DFT results

| crystal | symmetry | case | theory | remark | result | experiment |
|---|---|---|---|---|---|---|
| zincblende Si0.5Ge0.5 | - | - | HISS | - | theoretical band gap 1.3 eV | Si0.5Ge0.5 (alloy, amorphous): optical gap 1.43 eV (film, hydrogenated a-Si,Ge:H, about 50 at.% Ge, magnetron sputtered, Tauc plot) |
| rhombohedral MgLuCu3Ag | R3m, rhombohedral | with the lattice vectors of MgScCu3Ag | PET-OMAD-S (machine-learned potential) | without LO-TO splitting | top optical phonon 297 cm-1 | - |
| monoclinic Ca2In3GaTe8 | Pm, monoclinic | under biaxial strain of +1.2% in the (010) plane | PET-OMat-S (machine-learned potential) | - | energy relative to the unstrained cell 1.662 meV/atom; mean in-plane stress, positive in tension 0.622 GPa | - |
| Na3P | P6/mmm | - | r²SCAN50 | - | theoretical smallest direct gap 2.712 eV | - |